[r²SCAN] KAc2(IO6)(O2) in P2/m: m* of holes at 6° from the a-axis = 1.6 m_0, hole effective mass at 6° from the c* axis = 6.3 m_0, mh* (∥ b) = 10 m_0
[r2SCAN+rVV10] PbS in P21/m: hole effective mass at 22° from the normal to the bc plane = 0.20 m_0, hole mass mh at 8 degrees from [101] = 0.38 m_0, mh* (∥ b) = 1.1 m_0 [experimental value: PbS (halite, Fm-3m): hole mass 0.1 m_e (density-of-states)]
[r2SCAN+U+rVV10] CsBa2VCl8 in P2/m, monoclinic: mh* (∥ b) = 4.5 m_0, hole effective mass at 11° from the normal to the bc plane = 18 m_0, hole eff. mass (11° from c) = 32 m_0
[r2SCAN+U] NH4NaNi3(P2O7)2·2H2O in C2/c, monoclinic: mh* (∥ b) = 16 m_0, hole mass parallel to the c-axis = 23 m_0
[r2SCAN+U] CuNiTeO6 in P42nm, tetragonal: m* of holes parallel to the (001) plane = 2.0 m_0
[r2SCAN+rVV10] Sr2AgN in R-3m: m* of holes parallel to the (001) plane = 0.53 m_0, hole mass parallel to the c-axis = 1.6 m_0
[r2SCAN+rVV10] C4H12ORe in C2/c, monoclinic: hole effective mass at 8° from the c* axis = 13 m_0, mh* (∥ b) = 33 m_0
[r2SCAN+rVV10] Cu2NpCl6 in P21/c, monoclinic: m* of holes at 17° from the a-axis = 4.8 m_0, mh* (∥ b) = 12 m_0, hole effective mass at 17° from the c* axis = 19 m_0
[r2SCAN+rVV10] RbAgCaCl4 in P21/m, monoclinic: mh* (∥ b) = 1.1 m_0, a-axis hole mass mh,a = 13 m_0
[r2SCAN+rVV10] C10H8Hg2N6S4 in C2/c, monoclinic: mh* (∥ b) = 4.5 m_0, m* of holes at 17° from the a-axis = 6.6 m_0, hole effective mass at 17° from the c* axis = 14 m_0
[r²SCAN] Cs2LiF3 in C2/m, monoclinic: mh* (∥ b) = 1.8 m_0, hole effective mass at 3° from the c* axis = 20 m_0
[r²SCAN] CuNb2O6 in C2/m, monoclinic: mh* (∥ b) = 4.0 m_0, a-axis hole mass mh,a = 8.8 m_0
[r2SCAN+U+rVV10] CdMnH2Cl8 in C2/m, monoclinic: mh* (∥ b) = 2.3 m_0, a-axis hole mass mh,a = 8.3 m_0
[r2SCAN+rVV10] CsHoS2 in P63/mmc, hexagonal: m* of holes parallel to the (001) plane = 0.84 m_0, hole mass parallel to the c-axis = 11 m_0
[r²SCAN] Cu2CdSnSeS3 in Cm: mh* (∥ b) = 0.80 m_0, hole effective mass at 23° from the normal to the bc plane = 1.0 m_0, hole eff. mass (23° from c) = 1.2 m_0
[r²SCAN] NaBaAlF6 in Pna21, orthorhombic: mh* (∥ b) = 19 m_0
[r2SCAN+rVV10] RbK2TlBr4 in P2/m, monoclinic: hole effective mass at 13° from the c* axis = 1.7 m_0, mh* (∥ b) = 5.5 m_0, m* of holes at 13° from the a-axis = 6.6 m_0
[r2SCAN+rVV10] HgPSeS2 in P-1: m* of holes at 18° from the a-axis = 0.56 m_0, hole mass mh at 22 degrees from [1−1−1] = 1.2 m_0, effective mass of holes at 14° to the ac-plane normal = 2.2 m_0
[r2SCAN+rVV10] Na3Np2SbTe6 in C2/m, monoclinic: mh* (∥ b) = 3.4 m_0, m* of holes at 4° from the a-axis = 6.2 m_0, hole effective mass at 4° from the c* axis = 12 m_0
[r²SCAN] Sr2VN3 in Cmce, orthorhombic: a-axis hole mass mh,a = 0.54 m_0, hole mass parallel to the c-axis = 1.3 m_0, mh* (∥ b) = 3.2 m_0
[r2SCAN+U+rVV10] CsSrFe2Br8 in P-1: m* of holes at 3° from the a-axis = 16 m_0
[r2SCAN+rVV10] C15H14BrN in Cc: mh* (∥ b) = 1.6 m_0, m* of holes at 24° from the a-axis = 6.1 m_0, hole mass mh at 2 degrees from [101] = 16 m_0
[r2SCAN+U+rVV10] Cs2VCl5F in I4mm, tetragonal: m* of holes parallel to the (001) plane = 14 m_0, hole mass parallel to the c-axis = 11 m_0
[r2SCAN+rVV10] KNbCl6 in C2/c: hole effective mass at 3° from the normal to the bc plane = 3.2 m_0, hole eff. mass (3° from c) = 6.9 m_0, mh* (∥ b) = 7.7 m_0